Q: What does r²SCAN give for the F-decorated N dangling bond at an Si–N–Si site close to the Si3N4-on-Si(001) interface (at a depth of 1.4 Å in amorphous Si3N4 from interface 2) (remark: one site in one model; the site was built around H, so may be tight; a lower structure may be missing; not checked against measurements)?
A: The E(products) − E(reactants) for passivation by atom exchange with molecular F2, with ε_F at silicon midgap is -0.83 eV and the HF passivation energy E_pass with 1/2 H2 evolved (E_F = E_v + E_g/2 of Si, exothermic if negative) is 1.99 eV.

Q: What does HSE06 give for O vacancy with added F near the amorphous HfO2/amorphous Al2O3 interface (at a depth of 0.9 Å in amorphous HfO2 from interface 1) (remark: one site in one model; the defect moves or rebonds away from this site; a lower structure may be missing; not checked against measurements)?
A: The passivation energy with respect to molecular F2 for E_F at midgap of amorphous HfO2 (exothermic < 0) is -4.18 eV and the ΔE of the reaction defect + HF → passivated defect + 1/2 H2 at E_F = midgap of amorphous HfO2 (ΔE < 0 exothermic) is -1.28 eV.

Task: estimate the r²SCAN result for an N dangling bond (backed by three Ga) with added F near the interface of Al2SiO5 on GaN(0001) (1.2 Å into the GaN from interface 2, the N face, (000-1), of GaN against Al2SiO5) (remark: one site in one model; the site was built around H, so may be tight; a lower structure may be missing; the passivant doesn't stay bonded at the defect; the defect moves or rebonds away from this site; its depth differs with its charge; not checked against measurements).
Answer: passivation energy referenced to molecular F2 (negative = exothermic, E_F at mid-gap of GaN) -2.92 eV and ΔE_pass for HF → 1/2 H2 passivation (exothermic < 0), E_F at midgap of GaN -0.10 eV

Task: estimate the HISS result for defect complex of C_O and F near the interface of amorphous Al2O3 on amorphous InGaZnO4 (at a depth of 2.8 Å in amorphous InGaZnO4 from interface 1) (remark: one site in one model; includes a wider rearrangement of the stack; an unsure charge correction; not checked against measurements).
Answer: passivation energy with respect to molecular F2 for E_F at midgap of amorphous InGaZnO4 (exothermic < 0) -2.19 eV and ΔE of the reaction defect + HF → passivated defect + 1/2 H2 at E_F = midgap of amorphous InGaZnO4 (ΔE < 0 exothermic) 0.85 eV

Task: estimate the HISS result for O vacancy with 2 added F atoms near the amorphous HfO2/amorphous SiO2 interface (at a depth of 5.5 Å in amorphous HfO2 from interface 1) (remark: one site in one model; a lower structure may be missing; not checked against measurements).
Answer: passivation energy with respect to molecular F2 for E_F at midgap of amorphous HfO2 (exothermic < 0) -8.35 eV and ΔE_rxn for passivation from 2 HF releasing H2 (exothermic negative), at mid-gap E_F of amorphous HfO2 -2.26 eV

Q: What does r²SCAN give for a vacancy on an O site with F incorporated, near the interface of SiO2 on Si(001) (structure model 3) (at a depth of 5.6 Å in amorphous SiO2 from interface 1) (remark: one site in one model; not checked against measurements)?
A: The E(products) − E(reactants) for passivation by atom exchange with molecular F2, with ε_F at silicon midgap is -4.07 eV and the HF passivation energy E_pass with 1/2 H2 evolved (E_F = E_v + E_g/2 of Si, exothermic if negative) is -1.25 eV.